Task: estimate the transition-state theory on RPBE//r2SCAN+rVV10 result for the reaction PH3(g) → PH2* + H* (dissociative adsorption; PH2 goes to the Ge rest atom and H to the Ge adatom) at an adatom and the nearest rest atom (bare Ge and bare Ge) on clean (111) surface of germanium in its 2×2 adatom reconstruction (surface supercell of 1.66 nm²) (remark: r2SCAN+rVV10 missed its lab check on barriers).
Answer: log10 of the reaction rate per free site in s⁻¹ from the gas at 1 Torr and 300 °C -3.7, log10 of the reaction rate per free site in s⁻¹ from the gas at 1 Torr and 400 °C -2.8 and log10 of the reaction rate per free site in s⁻¹ from the gas at 1 Torr and 500 °C -2.1

Task: estimate the transition-state theory on r2SCAN+rVV10 result for the reaction SiCl4(g) → SiCl3* + Cl* (dissociative adsorption) at the two atoms of one dimer (bare Ge and bare Ge) on H-terminated Si(001)-(2×1) except at the reaction site (surface supercell of 2.36 nm²) (remark: this method missed its lab check on barriers).
Answer: log10 of the reaction rate per free site in s⁻¹ from the gas at 1 Torr and 400 °C 0.1, log10 of the reaction rate per free site in s⁻¹ from the gas at 1 Torr and 600 °C 0.5, log10 of the reaction rate per free site in s⁻¹ from the gas at 1 Torr and 800 °C 0.8, log10 of the reaction rate per free site in s⁻¹ from the gas at 1 Torr and 1000 °C 1.0, log10(k/s⁻¹) from the adsorbed state at 400 °C 8.0 and log10(k/s⁻¹) from the adsorbed state at 600 °C 8.9

Q: What does transition-state theory on HSE06-D3(BJ)//r2SCAN+rVV10 with a CCSD(T) cluster correction give for the etch step (*Si)(*SiH)2SiH + NH3(g) → (*Si)(*SiH)SiH(NH2) + *SiH2 (NH3 breaking the Si-Si chain bond) on Si(110) with a single hydrogen atom chemisorbed on each first-layer silicon atom (in-plane cell area of 1.25 nm²) (remark: r2SCAN+rVV10 missed its lab check on barriers)?
A: The log10 of the reaction rate per free site in s⁻¹ from the gas phase at 1 Torr and 25 °C is -27.7, the log10 of the reaction rate per free site in s⁻¹ from the gas phase at 1 Torr and 250 °C is -14.8, the log10 of the reaction rate per free site in s⁻¹ from the gas phase at 1 Torr and 600 °C is -7.7 and the log10(k/s⁻¹) for barrier crossing from the adsorbed state at 25 °C is -21.4.

Task: estimate the transition-state theory on RPBE//r2SCAN+rVV10 result for the reaction O-H* + VOCl3 → O-VOCl2* + HCl (first ligand exchange) on α-cristobalite SiO2(101) with 4.9 single silanols per nm² (1.63 nm² cell) (remark: r2SCAN+rVV10 missed its lab check on barriers).
Answer: log10 of the reaction rate per free site in s⁻¹ from the gas at 1 Torr and 100 °C -12.2, log10 of the reaction rate per free site in s⁻¹ from the gas at 1 Torr and 200 °C -9.6, log10 of the reaction rate per free site in s⁻¹ from the gas at 1 Torr and 300 °C -7.9 and log10 of the reaction rate per free site in s⁻¹ from the gas at 1 Torr and 400 °C -6.7

Task: estimate the transition-state theory on HSE06-D3(BJ)//r2SCAN+rVV10 with a CCSD(T) cluster correction result for the etch step (*N)2(*NH)SiF + HF(g) → (*N)2SiF2···*NH2 (HF adding across the Si-N back bond (to *NH); biaxially strained by +2%) on β-phase Si<sub>3</sub>N<sub>4</sub> (0001) surface functionalized with NH<sub>2</sub> at 6.0 groups/nm² and NH at 6.0 groups/nm² (in-plane cell area of 1.56 nm²) (remark: r2SCAN+rVV10 missed its lab check on barriers).
Answer: log10 of the reaction rate per free site in s⁻¹ from the gas phase at 1 Torr and 25 °C -12.1, log10 of the reaction rate per free site in s⁻¹ from the gas phase at 1 Torr and 250 °C -6.0, log10 of the reaction rate per free site in s⁻¹ from the gas phase at 1 Torr and 600 °C -2.7, log10(k/s⁻¹) for barrier crossing from the adsorbed state at 25 °C -9.4, log10(k/s⁻¹) for barrier crossing from the adsorbed state at 250 °C -0.5 and log10(k/s⁻¹) for barrier crossing from the adsorbed state at 600 °C 4.2

Task: estimate the transition-state theory on RPBE//r2SCAN+rVV10 result for the reaction C3H8(g) → CH(CH3)2* + H* (dissociative adsorption; CH(CH3)2 goes to the Ga adatom and H to the N rest atom) at an adatom and the nearest rest atom (bare Ga and bare N) on clean GaN(000-1)-(2×2) surface with Ga adatoms (surface supercell of 1.05 nm²) (remark: r2SCAN+rVV10 missed its lab check on barriers).
Answer: log10 of the reaction rate per free site in s⁻¹ from the gas at 1 Torr and 700 °C -5.7, log10 of the reaction rate per free site in s⁻¹ from the gas at 1 Torr and 900 °C -4.3 and log10 of the reaction rate per free site in s⁻¹ from the gas at 1 Torr and 1100 °C -3.3

Task: estimate the transition-state theory on RPBE//r2SCAN+rVV10 result for the reaction BH3(g) → BH2* + H* (dissociative adsorption; BH2 goes to the Ge atom and H to the Sn atom) at neighbouring atoms of two dimers in one row (bare Ge and bare Sn) on clean Ge(001)-2×1 (2.56 nm² cell) (remark: r2SCAN+rVV10 missed its lab check on barriers; a higher saddle may lie on the way).
Answer: log10 of the reaction rate per free site in s⁻¹ from the gas at 1 Torr and 300 °C 1.1, log10 of the reaction rate per free site in s⁻¹ from the gas at 1 Torr and 400 °C 1.3, log10 of the reaction rate per free site in s⁻¹ from the gas at 1 Torr and 500 °C 1.5, log10(k/s⁻¹) from the adsorbed state at 300 °C 4.8, log10(k/s⁻¹) from the adsorbed state at 400 °C 6.1 and log10(k/s⁻¹) from the adsorbed state at 500 °C 7.0

Task: estimate the transition-state theory on HSE06-D3(BJ)//r2SCAN+rVV10 result for the reaction SiHCl(g) + H* → SiH2Cl* (insertion in a surface bond) at a surface Si atom on 4H-SiC(0001) covered with H (surface supercell of 0.98 nm²) (remark: not checked against measurements).
Answer: log10 of the reaction rate per free site in s⁻¹ from the gas at 1 Torr and 1100 °C 3.2, log10 of the reaction rate per free site in s⁻¹ from the gas at 1 Torr and 1350 °C 3.1, log10 of the reaction rate per free site in s⁻¹ from the gas at 1 Torr and 1600 °C 3.0, log10(k/s⁻¹) from the adsorbed state at 1100 °C 11.4, log10(k/s⁻¹) from the adsorbed state at 1350 °C 11.5 and log10(k/s⁻¹) from the adsorbed state at 1600 °C 11.5